{"formula": "an isolated pair of neutral S and Pb atoms", "case": "lowest electronic state found, relative to the separate atoms", "xc": "scalar-relativistic MP2", "remark": "not checked against measurements", "interatomic potential at 0.9 Å [eV]": 242.6}
{"formula": "monoclinic HfO2(-111) hydroxylated to 2.3 bridged and 2.3 terminal OH groups/nm²", "case": "surface Hf atom (bonded to 6 O, and to O of the adsorbate; 1.5 Å below the adsorbate-free surface's top heavy atom) beside intact adsorbed AlMe2(OiPr), surface concentration Γ = 0.76 nm⁻²", "xc": "HSE06 ΔSCF on r2SCAN+rVV10 geometries", "remark": "its lab check passed, but had no case like this; its calibration, in a metal, may not carry over; less sure for a transition metal in a compound", "E_B(Hf 4f7/2) (adsorbate-free surface E_vac = 0, calibrated to one experimental line) [eV]": 21.46}
{"formula": "methylated a-SiO2 representing SiOCH, with surface densities of 2.8 nm⁻² for Si-CH3 and 1.4 nm⁻² for OH", "case": "(ethylcyclopentadienyl)(pyrrolyl)ruthenium adsorbed, cell footprint 1.45 nm²", "xc": "optB88-vdW//r2SCAN+rVV10", "remark": "not checked against measurements; one patch of a glass that a learned potential made; the slab may have a lower form", "energy change on adsorption of the intact molecule (negative if bound) [eV]": -1.28}
{"formula": "Si(110), with one H on each top Si atom", "case": "etch step (*Si)(*SiH)2SiF + HF(g) + H2O(g) → (*SiH)2SiF2 + *SiH + H2O(g) (HF breaking the Si-Si back bond, with H2O as the proton's relay), 1.25 nm² cell", "xc": "r2SCAN+rVV10", "remark": "this method missed its lab check on barriers; a higher saddle may lie on the way; the saddle covers only part of the step", "ΔE‡ relative to the adsorbed reactants [eV]": 1.54, "transition state energy E_TS referenced to the free reactants [eV]": 0.70, "E(TS) − E(adsorbed products) [eV]": 1.94}
{"formula": "β-Si3N4(0001) substrate with 6.0 OH sites/nm² and 6.0 NH sites/nm²", "case": "ordered monolayer of the silanetriol C10H7F17O3Si (O-H* + R-Si(OH)3 → O-Si(OH)2R* + H2O, R = 1H,1H,2H,2H-perfluorodecyl), 1-molecule cell, 2 molecules/nm²", "xc": "optB88-vdW on rev-vdW-DF2 geometries", "remark": "this kind of calculation missed its lab check; such changes were mostly too negative; the silanes aren't cross-linked", "WF shift vs. uncoated substrate (flat-band vacuum-level step) [eV]": -1.11}
{"formula": "CHNH2 adsorbed on Ir(111) precovered with 9.7 F per nm²", "case": "1.03 nm² cell", "xc": "rev-vdW-DF2", "net charge of the adsorbed species by Bader analysis [e]": 0.19, "change in work function due to adsorption [eV]": -0.72, "highest unscaled harmonic adsorbate frequency ω_max [cm⁻¹]": 3211}
{"formula": "amorphous InGaZnO4", "case": "O atom (neighbours Ga at 1.94 Å (which has 3 O), Zn at 1.94 Å (5 O), In at 2.18 Å (6 O), In at 2.20 Å (6 O); 3.75 Å from the defect) at an O vacancy holding one H (charge -1; as H on metal; the missing O was bonded to 1 In, 2 Ga and 1 Zn; nearest metals Ga at 2.0 Å, Zn at 2.0 Å, Ga at 2.2 Å, In at 2.4 Å and Zn at 3.3 Å)", "xc": "r2SCAN ΔSCF", "remark": "not checked against measurements; a learned potential made the glass; it may ionize in a larger cell; metals trap two of the electrons, and in HSE06 such forms are almost never as stable as charge +1; without the cell's charged background, about 0.2 eV higher per unit of positive charge", "O 1s binding energy relative to the average for oxygen in the defect-free film [eV]": -0.35}
{"formula": "a-Si4O5N2", "case": "one H2O molecule, at one cell's bottleneck, in a ring of 9 Si, 2 N and 7 O atoms, centred 2.12 Å from the nearest atom of the undisturbed glass, closest contact O to Si 2.03 Å", "xc": "PBE0-D3(BJ) on r2SCAN+rVV10 geometries", "remark": "not checked against measurements; a learned potential made the glass; for the intact gas, which may also react with the glass; a lower path may be missing; the top is approximate, as no saddle converged", "percolation barrier for permeation through the glass, measured from the free gas [eV]": 0.15, "overall diffusion barrier along the optimal minimum-energy path (MEP) through the glass, referenced to the lowest-energy site [eV]": 1.24}
{"formula": "Ru on Ti's site in amorphous Ru50Ti50", "case": "mean over sites", "xc": "r2SCAN meta-GGA", "remark": "a learned potential made the glass", "Bader charge of Ru [e]": -0.64, "Bader volume of Ru [Å^3]": 17.3, "Ru magnetic moment [μ_B]": 0.0, "NN distance around Ru [Å]": 2.44}
{"formula": "gaseous FeOF2", "case": "name: difluorooxoiron", "xc": "binary-encounter-Bethe (BEB) theory on Hartree-Fock orbitals with an ωB97M-V threshold", "remark": "not checked against measurements; its ionization threshold is unsure; Hartree-Fock's electronic state may differ from DFT's", "k_iz (Maxwellian, T_e = 2 eV) [m³/s]": 1.6e-17, "k_iz (Maxwellian, T_e = 3 eV) [m³/s]": 2.4e-16, "k_iz (Maxwellian, T_e = 5 eV) [m³/s]": 2.7e-15, "k_iz (Maxwellian, T_e = 10 eV) [m³/s]": 2.2e-14}
{"formula": "W_4 on clean TiN(100)", "case": "unreacted with the surface", "xc": "RPBE", "remark": "the same calculation in r2SCAN+rVV10 missed its lab check", "energy of the heaped or upright form less the flat-lying form [eV]": 1.65}
{"formula": "the second intermediate in the aqueous cleavage of the Si-N bond of Si(NH2)3-NHSiF3 (a cluster model of silicon nitride) by HF with H3O⁺", "case": "3 further explicit waters, etchant at 1 mol/L, its parts already together, associative path; at this point: adduct", "xc": "B3LYP-D4/C-PCM", "length of the Si–N bond to the leaving group [Å]": 1.760, "length of the new Si-O bond [Å]": 1.654, "angle between the newly bound group and the leaving group at the reaction center [deg]": 115}
{"formula": "amorphous phase of ZrO2", "case": "reaction Zr-O + H2O → Zr-OH + H-O of one molecule with one Zr-O bond, at one 1.96 Å bond picked for a low product, with the attacked Zr bonded to 6 O, and the leaving O to 2 Zr at an angle of 146° to the bond", "xc": "PBE0-D3(BJ) on r2SCAN+rVV10 geometries", "remark": "barely checked against measurements; a learned potential made the glass; other bonds change too; probably about 0.2 eV too low, to judge by coupled cluster on molecules; the search is unsure in glasses with a metal; the attacked bond doesn't fully break", "transition-state energy relative to the gas-phase molecule and pristine glass [eV]": -0.11, "energy barrier relative to the most stable pre-reaction complex at the bond [eV]": 0.56}
{"formula": "dissociation of adsorbed HCO into adsorbed CH and O on O-precovered Mo(110) (10.7 O atoms per nm²)", "case": "1.12 nm² of surface per periodic cell", "xc": "r2SCAN+rVV10//rev-vdW-DF2", "remark": "the same calculation in rev-vdW-DF2 missed its lab check on clean surfaces' barriers; the layer has a lower arrangement that the search missed; the barrier may be far too high, as the path may not begin at the reactant's lowest pose", "energy barrier for the surface reaction from the adsorbed initial state [eV]": 1.41, "reverse reaction barrier with respect to separately adsorbed products [eV]": 2.85, "change in apparent activation energy relative to the clean surface, both measured from the gas phase [eV]": 1.55}
{"formula": "clean NiAl(110)", "case": "surface Ni atom (bonded to 6 Al and 4 Ni, and to Si of the adsorbate; 0.1 Å below the adsorbate-free surface's top heavy atom; one of 2 alike) beside intact adsorbed SiF2, surface concentration Γ = 1.08 nm⁻²", "xc": "RPBE ΔSCF on r2SCAN+rVV10 geometries", "remark": "its lab check passed, but had no case like this", "nickel 2p3/2 electron binding energy below the Fermi level after calibration against a single experimental peak [eV]": 853.15, "ΔBE(Ni 2p3/2) vs. the substrate peak [eV]": 0.28}
{"formula": "NH2 adsorbed on the Ru(0001)(2×2)-O surface with O in hcp hollows at 1/4 ML", "case": "molecular adsorbate, areal density 0.99 nm⁻²", "xc": "r2SCAN+rVV10", "slab deformation energy [eV]": 0.26, "adsorbate strain energy (distortion/interaction analysis) [eV]": 0.03, "interaction energy of the deformed adsorbate and surface [eV]": -3.35, "non-local dispersion part of the adsorption energy [eV]": -0.20, "adsorption ΔZPE [eV]": 0.21, "highest harmonic ν̃ of the adsorbate [cm⁻¹]": 3519}